formula  symmetry  functional  incompressibility [GPa]
ZnMnTe2  P-4m2  r²SCAN+rVV10  47
AgPtF6  P-1  r2SCAN meta-GGA  35
Pt6ZnSb  Fm-3m  r2SCAN meta-GGA  224
Sr3HfV2O9  C2  r²SCAN+U  167